The titanium-oxygen pair (Ti_Si–O_i) in 4H-carborundum in P6_3mc (4H polytype, charge -1, spin 1/2, on the quasi-cubic site of Si, about Cs symmetry, nucleus: Si with 4 C at 1.84 to 1.92 Å, 2.96 Å from the atom with the most spin) was studied in PBEsol on HSE06 geometries (remark: this charge is never the stable one; sensitive to the k-mesh), where its Voronoi atomic spin population ρ equals 0.055 electrons.
Within DD-PBE0 on HSE06 geometries, the fluorine-yttrium pair (F_O–Y_Hf) in ferroelectric orthorhombic hafnium(IV) oxide (charge +1, spin 1/2, on the O site with 3 Hf at a mean 2.10 Å, about C1 symmetry, nucleus: Hf with 7 O at 2.09 to 2.23 Å, 2.12 Å from the atom with the most spin) (remark: the electron may be partly the host's own) is found to have a Voronoi atomic spin population ρ of -0.010 electrons.